DFT results

With r²SCAN+rVV10, we obtain for C4H9N (space group P21/c) a mean electron effective mass of 1.21 m_e.

With TM, we obtain for TaSn₃Se₈ (space group P3̄m1) a density of states within about 0.4 eV of the Fermi level of 0.220 states/eV per atom.